Simulation summary

formula; system; method; remark; result
non-crystalline HfO2 with 6.7 surface OH groups per square nanometer; reaction O-H* + Mo(NMe2)4 → O-Mo(NMe2)3* + HNMe2 (Mo(NMe2)4 = tetrakis(dimethylamido)molybdenum), supercell area of 1.19 nm²; ωB97M-V//r2SCAN+rVV10; "r2SCAN+rVV10 missed its lab check on barriers; a spin crossing wasn't calculated; a structure isn't fully relaxed; its electronic state is in doubt; one patch of a glass that a learned potential made; the path was followed in a higher electronic state"; E_a from the adsorbed state 0.27 eV
TiN(111) + 1 ML O (next-layer N sites) + 1/3 ML H (on O); reaction O-H* + Ru(dmbd)(CO)3 → O-Ru(CO)3(dmbd·H)* (Ru(dmbd)(CO)3 = tricarbonyl(2,3-dimethylbutadiene)ruthenium), supercell area of 0.93 nm²; rev-vdW-DF2//r2SCAN+rVV10; "r2SCAN+rVV10 missed its lab check on barriers; crowded by its periodic images"; "E_a from the adsorbed state 1.64 eV; transition-state energy relative to the separated reactants 0.92 eV"
non-crystalline SiO2 with 4.1 surface OH groups per square nanometer; "reaction C10H23Si* + H2O → C10H24OSi + H* at a full inhibitor layer of (dimethylamino)dimethyl(octyl)silane (bound by SiMe2(nOct)(NMe2) + H* → SiC10H23* + C2H7N; 2.8 per nm²), supercell area of 1.45 nm²"; ωB97M-V//r2SCAN+rVV10; "r2SCAN+rVV10 missed its lab check on layers' densities and losses; one patch of a glass that a learned potential made; the reference surface relaxed to a lower form; the slab has a lower form"; "E_a from the adsorbed state 1.24 eV; transition-state energy relative to the separated reactants 0.85 eV; reaction energy to the adsorbed products, relative to the separated reactants -0.17 eV; E(separated products) − E(separated reactants) 1.28 eV; E_des of the gaseous product 1.45 eV"
Cl/NH-terminated β-Si3N4(0001) (6.0 Cl nm⁻², 6.0 NH nm⁻²); reaction Cl* + RuO4 → RuO4Cl* (bound by one of its O in the place of that Cl), supercell area of 1.50 nm²; rev-vdW-DF2//r2SCAN+rVV10; "r2SCAN+rVV10 missed its lab check on barriers; a lower path may exist"; "E_a from the adsorbed state 1.72 eV; transition-state energy relative to the separated reactants 1.50 eV"
dimerized Si(100)-(2×1) slab bearing one NH2 per dimer along one side of the row and one H per dimer along the other; reaction MoOCl4 → MoCl4* + O*, supercell area of 1.18 nm²; HSE06-D3(BJ)//r2SCAN+rVV10; "r2SCAN+rVV10 missed its lab check on barriers; an electron probably moves on adsorption"; E_a from the adsorbed state 0.88 eV